According to r²SCAN, trigonal SrCaPd<sub>2</sub>Ga<sub>2</sub> (P-3m1) has a Pd 4d PDOS per atom integrated over occupied states of 9.4, a mean energy of the filled palladium 4d states measured from the Fermi level of -3.19 eV, a Ga 4s PDOS per atom integrated over occupied states of 1.5, a mean energy of the filled gallium 4s states measured from the Fermi level of -6.30 eV, a Ga 4p PDOS per atom integrated over occupied states of 2.4 and a mean energy of the filled gallium 4p states measured from the Fermi level of -2.19 eV.

At the r²SCAN level, BaScGe (P4/nmm) shows a Ba 5p PDOS per atom integrated over occupied states of 6.0, a mean energy of the filled barium 5p states measured from the Fermi level of -14.47 eV, a Sc 3d PDOS per atom integrated over occupied states of 1.8, a mean energy of the filled scandium 3d states measured from the Fermi level of -1.75 eV, a Ge 4s PDOS per atom integrated over occupied states of 1.5 and a mean energy of the filled germanium 4s states measured from the Fermi level of -8.41 eV.

At the r²SCAN level, cubic PdAg<sub>3</sub> (Pm-3m) shows a Pd 4d PDOS per atom integrated over occupied states of 9.6, a mean energy of the filled palladium 4d states measured from the Fermi level of -1.99 eV, an Ag 4d PDOS per atom integrated over occupied states of 9.9 and a mean energy of the filled silver 4d states measured from the Fermi level of -4.47 eV.

At the r2SCAN+rVV10 level, tetragonal Sr<sub>2</sub>Rh<sub>3</sub>AuBi<sub>4</sub> (P-4m2) shows a Rh 4d PDOS per atom integrated over occupied states of 8.6, a mean energy of the filled rhodium 4d states measured from the Fermi level of -2.05 eV, an Au 5d PDOS per atom integrated over occupied states of 9.7, a mean energy of the filled gold 5d states measured from the Fermi level of -5.03 eV, a Bi 6s PDOS per atom integrated over occupied states of 1.8 and a mean energy of the filled bismuth 6s states measured from the Fermi level of -11.43 eV.

According to r2SCAN+rVV10, CsLiSnSe2 (C2/m) has a Cs 5p PDOS per atom integrated over occupied states of 6.0, a band center ε_5p − E<sub>VBM</sub> of occupied Cs states of -8.60 eV, a Sn 5s PDOS per atom integrated over occupied states of 1.7, a band center ε_5s − E<sub>VBM</sub> of occupied Sn states of -5.68 eV, a Sn 5p PDOS per atom integrated over occupied states of 2.0 and a Se 4p PDOS per atom integrated over occupied states of 4.9.

At the r²SCAN level, tetragonal K<sub>2</sub>RaAm<sub>2</sub>O<sub>7</sub> (I4/mmm) shows an O 2p PDOS per atom integrated over occupied states of 4.8 and a band center ε_2p − E<sub>VBM</sub> of occupied O states of -2.32 eV.

According to r²SCAN, rhombohedral Zr<sub>3</sub>O (R32) has a Zr 4d PDOS per atom integrated over occupied states of 2.9, a mean energy of the filled zirconium 4d states measured from the Fermi level of -1.64 eV, an O 2p PDOS per atom integrated over occupied states of 4.8 and a mean energy of the filled oxygen 2p states measured from the Fermi level of -7.04 eV.

At the r²SCAN level, monoclinic Ac<sub>2</sub>NpPuN<sub>6</sub> (P2<sub>1</sub>/c) shows a N 2p PDOS per atom integrated over occupied states of 3.7 and a band center ε_2p − E<sub>VBM</sub> of occupied N states of -2.47 eV.

According to r2SCAN+U, orthorhombic Mg<sub>3</sub>Mn<sub>2</sub>O<sub>8</sub> (Cmce) has a Mn 3d PDOS per atom integrated over occupied states of 4.8, a band center ε_3d − E<sub>VBM</sub> of occupied Mn states of -4.58 eV, an O 2p PDOS per atom integrated over occupied states of 5.1 and a band center ε_2p − E<sub>VBM</sub> of occupied O states of -3.25 eV.

At the r2SCAN+rVV10 level, C12H10N4O6 (C2/c) shows a C 2p PDOS per atom integrated over occupied states of 2.7, a band center ε_2p − E<sub>VBM</sub> of occupied C states of -5.11 eV, a H 1s PDOS per atom integrated over occupied states of 0.7, a band center ε_1s − E<sub>VBM</sub> of occupied H states of -5.27 eV, an O 2p PDOS per atom integrated over occupied states of 4.4 and a band center ε_2p − E<sub>VBM</sub> of occupied O states of -3.48 eV.

According to r²SCAN, monoclinic Ti<sub>2</sub>W<sub>4</sub>Al<sub>3</sub>C<sub>3</sub> (C2/c) has a C 2p PDOS per atom integrated over occupied states of 3.2 and a mean energy of the filled carbon 2p states measured from the Fermi level of -5.61 eV.

According to r²SCAN, tetragonal Sr<sub>2</sub>Ag<sub>3</sub>AuIn<sub>4</sub> (P-4m2) has an Ag 4d PDOS per atom integrated over occupied states of 9.8, a mean energy of the filled silver 4d states measured from the Fermi level of -5.14 eV, an Au 5d PDOS per atom integrated over occupied states of 9.7, a mean energy of the filled gold 5d states measured from the Fermi level of -4.69 eV, an In 5s PDOS per atom integrated over occupied states of 1.4 and a mean energy of the filled indium 5s states measured from the Fermi level of -5.51 eV.

At the r²SCAN level, monoclinic Li<sub>4</sub>TiTe<sub>3</sub>O<sub>12</sub> (P2) shows an O 2p PDOS per atom integrated over occupied states of 5.0 and a band center ε_2p − E<sub>VBM</sub> of occupied O states of -3.43 eV.

At the r²SCAN level, BaHgCr2O8 (R-3) shows a Ba 5p PDOS per atom integrated over occupied states of 5.9, a band center ε_5p − E<sub>VBM</sub> of occupied Ba states of -10.48 eV, a Hg 5d PDOS per atom integrated over occupied states of 9.8, a band center ε_5d − E<sub>VBM</sub> of occupied Hg states of -4.48 eV, a Cr 3d PDOS per atom integrated over occupied states of 3.9 and a band center ε_3d − E<sub>VBM</sub> of occupied Cr states of -3.74 eV.

According to r²SCAN, triclinic Mn<sub>2</sub>Pd<sub>5</sub>Pt<sub>2</sub> (P-1) has a Mn 3d PDOS per atom integrated over occupied states of 5.4, a mean energy of the filled manganese 3d states measured from the Fermi level of -2.97 eV, a Pd 4d PDOS per atom integrated over occupied states of 9.3, a mean energy of the filled palladium 4d states measured from the Fermi level of -2.63 eV, a Pt 5d PDOS per atom integrated over occupied states of 9.1 and a mean energy of the filled platinum 5d states measured from the Fermi level of -3.06 eV.

According to r2SCAN+rVV10, monoclinic Rb<sub>3</sub>TlCe<sub>2</sub>Se<sub>6</sub> (C2/m) has a Rb 4p PDOS per atom integrated over occupied states of 6.0, a band center ε_4p − E<sub>VBM</sub> of occupied Rb states of -10.77 eV, a Tl 6s PDOS per atom integrated over occupied states of 1.9, a band center ε_6s − E<sub>VBM</sub> of occupied Tl states of -3.76 eV, a Tl 6p PDOS per atom integrated over occupied states of 1.1 and a Ce 5d PDOS per atom integrated over occupied states of 2.1.